First-principles data

[r²SCAN] Hf5MoRu4 [P4/mmm], (101) surface, 6.3 Å film: work function = 3.75 eV
[vdW-DF2] AuSbTe [C2/c, No. 15]: hole mass (harmonic mean over directions) = 0.212 m_e
[PBEsol] LaInO(100) surface [P4/nmm, No. 129], 8.1-Å-thick slab (remark: doubtful): density of states within about 0.2 eV of the Fermi level = 0.701 states/eV per atom
[HISS] VW8 [I4/mmm], (100) surface, 18.8 Å film: density of states within about 0.2 eV of the Fermi level = 0.399 states/eV per atom
[PBEsol] FeCo₄Al₃(110) surface [P4/mmm, No. 123], 8.0-Å-thick slab: density of states within about 0.2 eV of the Fermi level = 0.702 states/eV per atom, spin polarisation near the Fermi level = -17.20 %, largest spin moment on one atom = 2.829 μB
[HSE12s] ScPtAg [P4/nmm, No. 129]: density of states within about 0.4 eV of the Fermi level = 0.432 states/eV per atom
[MACE-MPA-0 (machine-learned potential)] LaY₃Bi₂AsTe [C2/m, No. 12]: transverse speed of sound in a polycrystal = 2.178 km/s, elastic Debye temperature = 230.3 K
[PBEsol] Ti₄MnIr(101) surface [P4/mmm, No. 123], 11.5-Å-thick slab: surface energy = 2.49 J/m²
[v2-sregTM] MgZrGa₆ [P4/mmm, No. 123], neutral v_Zr, 32 atoms/cell: density of states within about 0.4 eV of the Fermi level = 0.388 states/eV per atom
[GAM] Au₂In₃, (0001)-oriented film, thickness of about 13 Å, with substitution of the outermost In by Pd: density of states within about 0.2 eV of the Fermi level = 0.378 states/eV per atom
[PBEsol] V₄Co₅ [I4/mmm, No. 139]: formation energy = -0.18 eV per atom
[PBEsol] La4PdZn [P4/mcc], (101) surface, 9.3 Å film: work function = 2.91 eV